columbite copper(II) niobate / derived from Berry phases for the Born charges (r2SCAN+U) / largest principal component of the Born dynamical charge on niobium 7.10 e